Crystal & Space group & Theory & Result \\
\hline
half-Heusler ThRhSb & - & r2SCAN meta-GGA & average volume per atom 25 Å^3/atom \\
La3BBi & Pm-3m, #221 & r2SCAN meta-GGA & magnetic moment per atom 0.0 Bohr magnetons per atom \\